alpha-quartz SiO2 in P3221, #154, Al_Si-S_O, charge +3, C1 symmetry, local vibrational mode: the only one, mainly a stretch of O-S, in a phonon gap by r2SCAN meta-GGA (remark: its lab check passed, but had no case like this; the structure may be metastable in r2SCAN) -> harmonic wavenumber ν̃ 920 cm⁻¹, harmonic vibrational wavenumber after ³²S → ³⁴S isotopic substitution at the S atom of the defect 913 cm⁻¹, harmonic vibrational frequency with ¹⁸O substituted for ¹⁶O at an O site 1.57 Å from the defect S atom 887 cm⁻¹